[r2SCAN+rVV10] silicon-rich hydrogenated amorphous silicon nitride (SiN:H) with 13% H (modelled as Si52N56H16), reaction Si-Si + HCl → Si-Cl + H-Si of one molecule with one Si-Si bond, at one 2.41 Å bond picked as typical, with the attacked Si bonded to 1 H, 2 N and 1 Si, and the leaving Si to 3 N and 1 Si at angles of 107°, 110° and 111° to the bond, before the molecule comes (remark: the glass is a bond-switching model): Bader charge on the attacked Si atom = 2.14 e, Bader charge q(Si) of the leaving atom = 2.39 e